[r²SCAN] Ga2Y4Si5 (P2/m, No. 10): optical dielectric constant (real part, 633 nm) = 1.7, imaginary permittivity ε″ at 633 nm = 27
[r²SCAN] Pd15Mg4Y (P4/mmm, No. 123): optical dielectric constant (real part, 633 nm) = -2.1, imaginary permittivity ε″ at 633 nm = 17
[r²SCAN] Ag5RhLa6 (Cmmm, No. 65): optical dielectric constant (real part, 633 nm) = 1.4, imaginary permittivity ε″ at 633 nm = 14
[r²SCAN] AlPdPt2 (Fmmm, No. 69): optical dielectric constant (real part, 633 nm) = 3.8, imaginary permittivity ε″ at 633 nm = 33
[r²SCAN] SnSc2Se (Pmmn, No. 59): optical dielectric constant (real part, 633 nm) = 2.7, imaginary permittivity ε″ at 633 nm = 16
[r²SCAN] HfZn11Al (C2/m): optical dielectric constant (real part, 633 nm) = 5.0, imaginary permittivity ε″ at 633 nm = 40
[r²SCAN] YbAgSb (Pnma): optical dielectric constant (real part, 633 nm) = 16, imaginary permittivity ε″ at 633 nm = 9.9
[r²SCAN] Y3MgPt12 (P4/mmm): optical dielectric constant (real part, 633 nm) = 13, imaginary permittivity ε″ at 633 nm = 21
[r²SCAN] Zn4FeZr (F-43m, No. 216): optical dielectric constant (real part, 633 nm) = -0.74, imaginary permittivity ε″ at 633 nm = 22
[r²SCAN] Pd2RhMg8 (Immm, No. 71): optical dielectric constant (real part, 633 nm) = -9.7, imaginary permittivity ε″ at 633 nm = 12
[r²SCAN] CuPd4Ta (C2/m, No. 12): optical dielectric constant (real part, 633 nm) = 5.4, imaginary permittivity ε″ at 633 nm = 29
[r²SCAN] Fe5Ta4Hf (P4/mmm, No. 123): optical dielectric constant (real part, 633 nm) = 8.6, imaginary permittivity ε″ at 633 nm = 25
[r2SCAN+rVV10] Sb3Se2 (R-3m, No. 166): optical dielectric constant (real part, 633 nm) = 25, imaginary permittivity ε″ at 633 nm = 24
[r²SCAN] InZn3Ag4Ba2 (P-4m2, No. 115): optical dielectric constant (real part, 633 nm) = -13, imaginary permittivity ε″ at 633 nm = 17
[r²SCAN] Pt5Y2B (Cm, No. 8): optical dielectric constant (real part, 633 nm) = -0.73, imaginary permittivity ε″ at 633 nm = 20
[r²SCAN] Zn2PtBa2 (C2/m, No. 12): optical dielectric constant (real part, 633 nm) = -6.6, imaginary permittivity ε″ at 633 nm = 12
[r²SCAN] Rh6MgSiP3 (P-6m2, No. 187): optical dielectric constant (real part, 633 nm) = 6.4, imaginary permittivity ε″ at 633 nm = 19
[r²SCAN] Cu6Ca2P5 (I4/mmm, No. 139): optical dielectric constant (real part, 633 nm) = 10, imaginary permittivity ε″ at 633 nm = 10
[r²SCAN] In3Pd (Pnma, No. 62): optical dielectric constant (real part, 633 nm) = -20, imaginary permittivity ε″ at 633 nm = 28
[r²SCAN] HfVPd6 (P4/mmm): optical dielectric constant (real part, 633 nm) = 19, imaginary permittivity ε″ at 633 nm = 39
[r²SCAN] CaYNi2P2 (P-3m1): optical dielectric constant (real part, 633 nm) = 3.3, imaginary permittivity ε″ at 633 nm = 9.5
[r²SCAN] LaRhAl11 (C2/m): optical dielectric constant (real part, 633 nm) = -22, imaginary permittivity ε″ at 633 nm = 30
[r²SCAN] Sn3Zr5C (P6_3/mcm, No. 193): optical dielectric constant (real part, 633 nm) = 8.3, imaginary permittivity ε″ at 633 nm = 18
[r²SCAN] GaPtTiMg (F-43m, No. 216): optical dielectric constant (real part, 633 nm) = 0.56, imaginary permittivity ε″ at 633 nm = 16
[r²SCAN] SnAuTi4N2 (P-6m2, No. 187): optical dielectric constant (real part, 633 nm) = 4.6, imaginary permittivity ε″ at 633 nm = 23
[r2SCAN+rVV10] La3CTe2 (C2/c, No. 15): optical dielectric constant (real part, 633 nm) = 10, imaginary permittivity ε″ at 633 nm = 7.2
[r2SCAN+rVV10] Sn3P4 (R-3m, No. 166): optical dielectric constant (real part, 633 nm) = 12, imaginary permittivity ε″ at 633 nm = 17
[r²SCAN] Rh2Mg3Ba (P6/mmm, No. 191): optical dielectric constant (real part, 633 nm) = 2.1, imaginary permittivity ε″ at 633 nm = 10
[r²SCAN] Ta3Ru (Pm-3n): optical dielectric constant (real part, 633 nm) = 8.2, imaginary permittivity ε″ at 633 nm = 39
[r²SCAN] MnCr4Nb5 (P4/mmm, No. 123): optical dielectric constant (real part, 633 nm) = 12, imaginary permittivity ε″ at 633 nm = 31
[r²SCAN] TiIr4Al3 (I4/mmm): optical dielectric constant (real part, 633 nm) = 11, imaginary permittivity ε″ at 633 nm = 15
[r²SCAN] AlZn2AgBa2 (Ibam, No. 72): optical dielectric constant (real part, 633 nm) = -5.4, imaginary permittivity ε″ at 633 nm = 17